Compound & Symmetry & System & Theory & Remark & Substitutional energy [eV] \\
\hline
Y3Mn2Ni7 & C2/m, monoclinic & point defect Re_{Mn}, 1 in 6 & DFT-LDA & doubtful: it includes the strain energy of another functional's geometry & -0.07 \\
CrAu6In & P4/mmm & Fe substituting for Cr, 1 in 4 & r2SCAN meta-GGA & not the ground state; doubtful: the run may have ended in a false, metastable or unconverged electronic or spin state & 0.73 \\
HfWRuC & P-6m2 & Mo substituting for W, 1 in 8 & DFT (PBEsol) & - & 0.01 \\
Ba2SrTeO6 & R-3, rhombohedral & point defect Y_{Ba}, 1 in 8 & r2SCAN meta-GGA & doubtful & 1.22 \\
3R-MoS2 & R3m & Rh substituting for Mo, 1 in 16 & MS1 & doubtful: it includes the strain energy of another functional's geometry & 4.02 \\
Y2FePt3Ge4 & P-4m2, tetragonal & point defect Ir_{Pt} (4-fold site), 1 in 12 & vdW-DF-cx & doubtful: it includes the strain energy of another functional's geometry & 0.25 \\
SrIrRh2Ga4 & R-3m & Na substituting for Sr, 1 in 4 & r2SCAN+SOC & - & 1.38 \\
ZrGaSe & P4/nmm, tetragonal & point defect P_{Se}, 1 in 8 & SCAN & doubtful: it includes the strain energy of another functional's geometry & 0.61 \\
SrMg2Rh & R3m & Cd substituting for Mg (site 1 of 2), 1 in 16 & r2SCAN meta-GGA & - & -0.30 \\
MgLa2Sn9 & P4/mmm, tetragonal & point defect Pb_{Sn} (site 3 of 4), 1 in 18 & OFR2 & doubtful: it includes the strain energy of another functional's geometry & 0.11 \\
W3Se2Te4 & P3m1 & Sb substituting for Se (site 2 of 2), 1 in 8 & r2SCAN+rVV10 & - & 1.97 \\
InGaS3 & P6_1, hexagonal & point defect Nb_{In}, 1 in 6 & PET-OMat-S (machine-learned potential) & - & 0.24 \\